Formula	Case	Method	Remark	Result
hydroxylated α-quartz SiO₂(0001) with 9.7 geminal silanols per nm²	etch step (*O)2SiF2 + HF(g) → (*O)SiF3 + *OH (HF breaking the Si-O back bond, with a neighbouring group of the surface as the proton's relay), 1.44 nm² cell	r2SCAN+rVV10	this method missed its lab check on barriers; a higher saddle may lie on the way; the saddle covers only a later part of the step	energy barrier from the adsorbed state 1.04 eV; saddle-point energy relative to the separated reactants 0.47 eV
clean Si(001)-2×1, strained by −3.0% in its plane	reaction SiH3CH3(g) → SiH2CH3* + H* (dissociative adsorption) at the two atoms of one dimer (bare Si and bare Si), 2.22 nm² cell	r2SCAN+rVV10	this method missed its lab check on barriers	energy barrier measured from the adsorbed state 0.32 eV; ΔE_TS with reactants at infinite separation as reference -0.26 eV; energy barrier of the reverse step 2.04 eV